Calculated properties

harmonic transition-state theory on RPBE//rev-vdW-DF2 predicts that the surface reaction RhCl(PF3)2_ads → Rh(PF3)2_ads + Cl_ads on Rh(111) with 11.4 × 10¹⁴ cm⁻² of preadsorbed Al (periodic surface cell of 1.57 square nanometres) (remark: the surface itself rearranges; counts from the reactant's rearranged layer; the top may be too high, as its layer is in a higher form than the reactant's; the search may have missed a lower arrangement of the layer; may be too fast, as any rise to the separated fragments isn't counted) has a log10 of the reactive sticking coefficient at 300 °C of 0.0.
harmonic transition-state theory on optB88-vdW//rev-vdW-DF2 gives the reaction Ru(CH2CHCH2)2(cod)* → Ru(CH2CHCH2)(cod)* + CH2CHCH2* on Ru(0001) precovered with 7.5 O per nm² (1.59 nm² cell, cod: 1,5-cyclooctadiene) (remark: the same calculation in rev-vdW-DF2 missed its lab check on clean surfaces' barriers; any barrier to entering the layer is left out; the saddle is mainly another motion than the bond's breaking; may be too fast, as any rise to the separated fragments isn't counted) a log10 of the unblocked reaction probability per gas-surface encounter at 300 °C (no blocking by the layer) of -0.2.
harmonic transition-state theory on RPBE//rev-vdW-DF2 gives SiH(CH$_{3}$)$_{3}$* → SiH(CH$_{3}$)$_{2}$* + CH$_{3}$* on (CH$_{3}$)$_{3}$CN/Mo(110) ((CH$_{3}$)$_{3}$CN precoverage = 2.9 nm⁻²) (supercell area of 1.75 nm²) (remark: only an estimate, as no saddle converged; may be too fast, as any rise to the separated fragments isn't counted) a log10 of the unblocked reaction probability per gas-surface encounter at 300 °C (no blocking by the layer) of -29.7.
harmonic transition-state theory on rev-vdW-DF2 predicts that HCHO* decomposition to HCO* and H* on the (111) face of iridium carrying 3.1 acetylacetonate groups per square nanometer (1.61 nm² cell, acac: acetylacetonate) (remark: this method missed its lab check on clean surfaces' barriers; the layer has a lower arrangement that the search missed; the layer rearranges into a higher form than its reference, and a lower one may exist; the search may have missed a lower arrangement of the layer; any barrier to entering the layer is left out; the saddle is mainly another motion than the bond's breaking) has a log10 of the unblocked reaction probability per gas-surface encounter at 300 °C (no blocking by the layer) of 0.0.